Simulation summary

r2SCAN+rVV10 gives KBe2NpBr8 [R-3] a site moments (Np) of 3.77 μB.

r2SCAN + spin-orbit coupling predicts that monoclinic Zn6Pt2Mn [C2/m] has a magnetic anisotropy constant of 0.37 MJ/m³, a magnetic anisotropy energy of 0.30 meV per magnetic atom, a magnetic anisotropy field of 2.4 T, a magnetic hardness parameter of 1.72, a bound on the energy product of 31 kJ/m³ and a spin magnetisation of 0.40 T.

DFT (r2SCAN) predicts that triclinic IrSi3As2 [P1] has an energy above hull of 75 meV/atom, a cohesive energy of 4.78 eV/atom, a density of 6.52 g/cm³ and a formation energy with spin-orbit coupling of -0.294 eV/atom.

r2SCAN+rVV10 gives monoclinic MoHS [P2_1/m] a states at the Fermi level of 0.31 per eV per atom.

DFT (r2SCAN) predicts that hexagonal Zn2PdSr2P3 [P6_3/mmc] has a nearest neighbours (Pd–P) of 2.37 Å, a nearest neighbours (Zn–P) of 2.46 Å and a nearest neighbours (Sr–P) of 3.08 Å.

DFT (r2SCAN) gives monoclinic Ga2Ru2Y2C [C2/m] an elastic constant (C46) of -0.1 GPa.

DFT (r2SCAN) predicts that tetragonal Ir4MnSc3 [P4/mmm] has a mean Bader charge (Sc) of 1.63 e, a mean Bader charge (Mn) of 0.93 e and a mean Bader charge (Ir) of -1.45 e.

r2SCAN+U predicts that tetragonal NpRhO4 [I4_1md] has a net magnetic moment of 0.33 μB/atom.

DFT (r2SCAN) gives SmRhIn2 [Cmcm] an interband ε2 (0.5 eV) of 61, an interband ε2 (0.75 eV) of 35, an interband ε2 (1 eV) of 23, an interband ε2 (1.25 eV) of 20, an interband ε2 (1.5 eV) of 19 and an interband ε2 (2 eV) of 17.

DFT (r2SCAN) gives orthorhombic In5Co6Mn [Cmmm] a formation energy of 0.14 eV/atom.

DFT (r2SCAN) predicts that tetragonal In3Au4 [I4/mmm] has an electrons per atom (filled shells, Au 5d) of 9.7, a band centre from the Fermi level (filled shells, Au 5d) of -4.67 eV, an electrons per atom (filled shells, In 5s) of 1.3, a band centre from the Fermi level (filled shells, In 5s) of -5.59 eV, an electrons per atom (filled shells, In 5p) of 2.1 and a band centre from the Fermi level (filled shells, In 5p) of -4.02 eV.

r2SCAN+rVV10 predicts that monoclinic C5H12CdCl3N [Cc] has a bulk modulus of 18 GPa.